* otherwise saturated Cl/Si(001)-(2×1) surface, reaction H2O(g) → OH* + H* (dissociative adsorption) at the two atoms of one dimer (bare Si and bare Si), 2.36 nm² cell: transition-state theory on HSE06-D3(BJ)//r2SCAN+rVV10 with a CCSD(T) cluster correction (remark: r2SCAN+rVV10 missed its lab check on barriers) base-10 logarithm of the forward reaction rate (s⁻¹ per vacant site) for the gaseous reactant at 1 Torr and 800 °C 4.8, base-10 logarithm of the forward reaction rate (s⁻¹ per vacant site) for the gaseous reactant at 1 Torr and 1000 °C 4.5, log10 k for the surface reaction of the adsorbed reactant (k in s⁻¹, 400 °C) 9.5, log10 k for the surface reaction of the adsorbed reactant (k in s⁻¹, 600 °C) 10.3, log10 k for the surface reaction of the adsorbed reactant (k in s⁻¹, 800 °C) 10.8, log10 k for the surface reaction of the adsorbed reactant (k in s⁻¹, 1000 °C) 11.2
* α-cristobalite SiO2(101) with 4.9 single silanols per nm², reaction O-H* + GeCl4 → O-GeCl3* + HCl (first ligand exchange), 1.63 nm² cell: transition-state theory on r2SCAN+rVV10 (remark: this method missed its lab check on barriers; a higher saddle may lie on the way) base-10 logarithm of the forward reaction rate (s⁻¹ per vacant site) for the gaseous reactant at 1 Torr and 100 °C -4.7, base-10 logarithm of the forward reaction rate (s⁻¹ per vacant site) for the gaseous reactant at 1 Torr and 200 °C -3.5, base-10 logarithm of the forward reaction rate (s⁻¹ per vacant site) for the gaseous reactant at 1 Torr and 300 °C -2.8, base-10 logarithm of the forward reaction rate (s⁻¹ per vacant site) for the gaseous reactant at 1 Torr and 400 °C -2.2, log10 k for the surface reaction of the adsorbed reactant (k in s⁻¹, 100 °C) 1.1, log10 k for the surface reaction of the adsorbed reactant (k in s⁻¹, 200 °C) 3.3
* clean 2×1 Ge(001) with all top-layer sites occupied by silicon, reaction SiH2Cl2(g) → SiH2Cl* + Cl* (dissociative adsorption; the two halves go to the two atoms of one dimer) at whichever two nearby dimer atoms give the lowest path (bare Si and bare Si), 2.56 nm² cell: transition-state theory on RPBE//r2SCAN+rVV10 (remark: r2SCAN+rVV10 missed its lab check on barriers) log₁₀ of the rate of crossing the barrier from the gas, per free site, in s⁻¹, at p = 1 Torr and T = 300 °C -1.5, log₁₀ of the rate of crossing the barrier from the gas, per free site, in s⁻¹, at p = 1 Torr and T = 400 °C -1.1, log₁₀ of the rate of crossing the barrier from the gas, per free site, in s⁻¹, at p = 1 Torr and T = 500 °C -0.8
* Ge(111)-H surface, reaction SiH4(g) + H* → SiH3* + H2(g) (exchange with a surface group; the molecule's Si atom gives one of its own H atoms to the leaving group, and takes the surface's) at a surface Ge atom, 1.25 nm² cell: transition-state theory on RPBE//r2SCAN+rVV10 (remark: not checked against measurements) log₁₀ of the rate of crossing the barrier from the gas, per free site, in s⁻¹, at p = 1 Torr and T = 300 °C -15.2, log₁₀ of the rate of crossing the barrier from the gas, per free site, in s⁻¹, at p = 1 Torr and T = 400 °C -12.1, log₁₀ of the rate of crossing the barrier from the gas, per free site, in s⁻¹, at p = 1 Torr and T = 500 °C -9.7